Simulation summary

With r2SCAN, we obtain for N2Sc3Si (P63/mmc, #194) a Sc 3d orbital occupancy per atom of 1.6, a Sc 3d-band center vs. EF (occupied states) of -3.18 eV, a Si 3p orbital occupancy per atom of 3.0, a Si 3p-band center vs. EF (occupied states) of -2.57 eV, a N 2p orbital occupancy per atom of 4.2 and a N 2p-band center vs. EF (occupied states) of -3.99 eV.
With r2SCAN, we obtain for AlB8NbTi2 (P6/mmm, #191) a Ti 3d orbital occupancy per atom of 2.9, a Ti 3d-band center vs. EF (occupied states) of -3.34 eV, a Nb 4d orbital occupancy per atom of 4.1, a Nb 4d-band center vs. EF (occupied states) of -4.52 eV, an Al 3p orbital occupancy per atom of 1.4 and an Al 3p-band center vs. EF (occupied states) of -8.45 eV.